PbS (100)/SrHfO₃ (101) interface, fit 2 by r²SCAN+rVV10 with HSE06 band edges → valence band offset Ev(PbS) − Ev(SrHfO₃) 2.85 eV, conduction band offset Ec(PbS) − Ec(SrHfO₃) -2.45 eV